Computed values

Crystal & Space group & Case & Functional & Remark & Result \\
\hline
polar orthorhombic (Pca21) Hf0.5Zr0.5O2 with Gd on 3.12% of the cation sites and Ta on 3.12% of the cation sites & - & stress-free, one quasi-random Hf15Zr15GdTaO64 cell, uniform polarization reversal with oxygen crossing the cation planes, through Pbcm & r2SCAN+rVV10 & this method missed its lab check; real films switch at far lower fields & intrinsic E$_c$ from the steepest slope of the path (forward) 15.8 MV/cm; intrinsic coercive field from the maximum slope of the switching path, backward 16.1 MV/cm \\
low quartz (silica) & - & $\mathrm{C_{O}}$–$\mathrm{N_{O}}$ center, charge 0, spin 1/2, about C1 symmetry, nucleus: Si with 4 O at 1.61 Å, 4.4 Å from the atom with the most spin & DD-PBE0 on HSE06 geometries & the isotropic part lacks core polarization & Si-29 contact hyperfine constant -6.66 MHz; anisotropic ²⁹Si hyperfine constant b (A∥ = a + 2b) -0.60 MHz \\
HCOOH(ads) → COOH(ads) + H(ads) on Rh(111) at a CO precoverage of 9.9 nm⁻² & - & supercell area of 1.01 nm² & r2SCAN+rVV10//rev-vdW-DF2 & the same calculation in rev-vdW-DF2 missed its lab check on clean surfaces' barriers; the slab's lower magnetic state isn't used & forward activation barrier from the adsorbed reactant 1.20 eV; E$_a$ of the reverse step, with the products adsorbed apart as the reference 0.93 eV; transition-state level on the energy profile, with the gas-phase reactant as zero 0.02 eV \\
elementary step Ru(CO)$_3$* + * → Ru(CO)$_2$* + CO* on Ru(0001) & - & - & RPBE//rev-vdW-DF2 & only an estimate, as no saddle converged & forward activation barrier from the adsorbed reactant 0.26 eV \\
clean Mo(110) & - & reaction Mo(cht)(CO)3 → Mo(cht)(CO)3* (between the inhibitors; Mo(cht)(CO)3 = tricarbonyl(cycloheptatriene)molybdenum) at a full inhibitor layer of bis(dimethylamino)dimethylsilane (bound by SiMe2(NMe2)2 → SiC6H17N2* + ½ H2; 2.0 per nm²), supercell area 1.54 nm², p$_{gas}$ = 10 Pa & transition-state theory on optB88-vdW//r2SCAN+rVV10 & not checked against measurements; from a constrained structure, not a true saddle; the inhibitors move aside, over an unknown barrier; the top may be a constrained point on the way into the layer; with estimated vibrations & log10[k(250 °C)/s⁻¹] for the adsorbed precursor state reacting 1.5 \\
TiF3 adsorbed on N/Ti-terminated TiN(100) & - & - & rev-vdW-DF2 & - & ΔZPVE on adsorption 0.04 eV; net atoms-in-molecules (AIM) charge of the adsorbate -0.39 e; ΔWF on adsorption, 1.07 nm² per adsorbate 0.37 eV; highest adsorbate normal-mode frequency (harmonic approximation) 565 cm-1 \\
silicon & - & $\mathrm{Ag_{Si}}$–$\mathrm{H_{i}}$ center, charge -1, spin 1/2, about Cs symmetry, nucleus: Si with 4 Si at 2.35 to 2.36 Å, 3.8 Å from the atom with the most spin, mean of 2 alike, the higher in axial coupling's size of 2 such & DD-PBE0 on HSE06 geometries & not fully relaxed; the isotropic part lacks core polarization & Si-29 contact hyperfine constant -11.2 MHz; anisotropic ²⁹Si hyperfine constant b (A∥ = a + 2b) -2.14 MHz \\
one added water molecule (whole or as two hydroxyls) in amorphous InGaZnO4 (cooled at 3 K/ps) & - & charge 0, as two hydroxyls, with O bonded to Ga at 1.91 Å, Zn at 2.01 Å, Zn at 2.09 Å, and O bonded to Ga at 2.01 Å, In at 2.26 Å & DFT-r2SCAN & a learned potential made the glass & highest harmonic wavenumber of the defect with the host atoms frozen 3657 cm-1; average Bader effective charge of the O in question -1.29 e \\
grain-boundary P in bcc W, S3 (111)[1$\bar{1}$0] symmetric tilt boundary & - & area per solute atom of 0.70 nm² & DFT-PBEsol & the same calculation in r2SCAN missed its lab check & solute binding energy at the most stable site relative to a substitutional site in bulk W, negative if bound -2.50 eV \\
bare (010) surface of NiSi (space group Pnma, b < a and b < c) & - & F atom (in F5Mo; bonded to Mo, and to Si of the surface; one of 2 alike) of reacted MoF6 (split into F4Mo (on Ni and Si) and 2 × F (on Si)), 0.89 nm⁻² coverage & PBEsol ΔSCF on r2SCAN+rVV10 geometries & its lab check passed, but had no case like this; the thin slab distorts; the surface is metastable, as it has a lower form; other products may be lower & F 1s BE (vs. E$_F$, one-point calibration to experiment) 685.12 eV \\
TiNi$_2$Cu & #59 & with b the longer of the a and b axes & DFT-r2SCAN & not checked against measurements & areal ballistic conductance for transport normal to the (001) plane 0.438 ×10¹⁵ S/m²; areal ballistic conductance for transport normal to the (100) plane 0.779 ×10¹⁵ S/m²; areal ballistic conductance for transport normal to the (010) plane 0.737 ×10¹⁵ S/m²; areal ballistic conductance for transport normal to the (110) plane 0.711 ×10¹⁵ S/m²; areal ballistic conductance for transport normal to the (101) plane 0.629 ×10¹⁵ S/m²; areal ballistic conductance for transport normal to the (011) plane 0.558 ×10¹⁵ S/m² \\
Ir(111) with 1.0×10¹⁴ cm⁻² Br adsorbed on the terrace & - & etch step *Ir + *Br → IrBr(g) (the Ir is an adatom, and takes Br from the terrace), 1.02 nm² supercell & r2SCAN+rVV10 & not checked against measurements; the open-shell product is less sure & net reaction energy after product desorption 5.12 eV; E$_{des}$ of the gaseous product 5.45 eV; energy cost of releasing the gaseous product from its lowest adsorbed form found 5.89 eV \\